Computed values

| compound | symmetry | functional | result |
|---|---|---|---|
| HgPaCl4 | Imma | r2SCAN+rVV10 | Cl 3p-band center vs. VBM (occupied states) -4.08 eV |
| Cs2Li2PaSe4 | C2/m | r2SCAN+rVV10 | Se 4p-band center vs. VBM (occupied states) -2.81 eV |
| K2LiPaTe4 | P2/m | r2SCAN+rVV10 | Te 5s-band center vs. VBM (occupied states) -9.87 eV; Te 5p orbital occupancy per atom 4.6; Te 5p-band center vs. VBM (occupied states) -1.45 eV |
| Na2TlAgBr6 | R3 | r2SCAN+rVV10 | Br 4p-band center vs. VBM (occupied states) -1.89 eV |